Calculated properties

N-site Cl in wurtzite AlN [P63mc] (charge -1, spin 1/2, about Cs symmetry, nucleus: N with 4 Al at 1.87 to 1.92 Å, 3.65 Å from the atom with the most spin, mean of 2 alike) was studied in hybrid DFT (HSE06), where its isotropic part of the nitrogen-14 hyperfine tensor equals 14.2 MHz, its axial part b of the ¹⁴N hyperfine interaction (A∥ = a_iso + 2b) equals 1.17 MHz, its C_Q(¹⁴N) equals 0.29 MHz, its η_Q equals 0.68, its ∫(ρ↑ − ρ↓) dV over the atom's Voronoi cell equals 0.032 electrons and its net s-electron spin within the atom's projector augmented-wave sphere equals 0.004 electrons.

Within hybrid DFT (HSE06), a Si vacancy defect in β-N4Si3 (charge 0, spin 1, about Cs symmetry, nucleus: N with 2 Si at 1.70 to 1.71 Å, with the most spin, mean of 2 alike) is found to have an isotropic part of the nitrogen-14 hyperfine tensor of 11.6 MHz, an axial part b of the ¹⁴N hyperfine interaction (A∥ = a_iso + 2b) of 18.6 MHz, a C_Q(¹⁴N) of 5.68 MHz, a η_Q of 0.56, a ∫(ρ↑ − ρ↓) dV over the atom's Voronoi cell of 0.819 electrons and a net s-electron spin within the atom's projector augmented-wave sphere of 0.018 electrons.

Within r2SCAN on HSE06 geometries, antisite Ga on the N sublattice in wurtzite GaN [P63mc] (charge +2, spin 1, about C3v symmetry, nucleus: N with 4 Ga at 1.91 to 1.96 Å, 3.28 Å from the atom with the most spin, mean of 6 alike) (remark: in a test radical the isotropic part was over 25% off the all-electron value) is found to have an isotropic part of the nitrogen-14 hyperfine tensor of 8.51 MHz and an axial part b of the ¹⁴N hyperfine interaction (A∥ = a_iso + 2b) of 2.10 MHz.

C on N's site next to interstitial H in Si2N2O [Cmc21] (charge -1, spin 1/2, about C1 symmetry, nucleus: N with 3 Si at 1.68 to 1.74 Å, 2.27 Å from the atom with the most spin) was studied in r2SCAN on HSE06 geometries (remark: this charge is never the stable one; in a test radical the isotropic part was over 25% off the all-electron value), where its isotropic part of the nitrogen-14 hyperfine tensor equals 8.71 MHz and its axial part b of the ¹⁴N hyperfine interaction (A∥ = a_iso + 2b) equals 1.71 MHz.

A B vacancy defect next to a H interstitial defect in hexagonal BN (at the measured lattice, charge -1, spin 1/2, about C2v symmetry, nucleus: N with 3 B at 1.44 to 1.48 Å, 2.46 Å from the atom with the most spin, mean of 2 alike) was studied in hybrid DFT (HSE06), where its isotropic part of the nitrogen-14 hyperfine tensor equals 8.06 MHz, its axial part b of the ¹⁴N hyperfine interaction (A∥ = a_iso + 2b) equals 1.45 MHz, its C_Q(¹⁴N) equals -0.15 MHz, its η_Q equals 0.52, its ∫(ρ↑ − ρ↓) dV over the atom's Voronoi cell equals 0.022 electrons and its net s-electron spin within the atom's projector augmented-wave sphere equals 0.003 electrons.